DFT results

| crystal | case | functional | remark | C_Q(¹⁷O) [MHz] | EFG asymmetry parameter η |
|---|---|---|---|---|---|
| a-InGaZnO₄ (cooling rate 3 K/ps) | O atom (bonded to 2 In and 1 Ga; 3.10 Å from the defect) at an O vacancy holding two H (charge 0; as two H on metals; the missing O was bonded to 3 Ga; nearest metals Ga at 1.6 Å, Ga at 2.1 Å, Ga at 2.8 Å, Ga at 2.9 Å and Zn at 3.3 Å) | DFT (r2SCAN) | such values missed their lab check; a learned potential made the glass; includes a lasting rearrangement of the glass | -5.31 | 0.59 |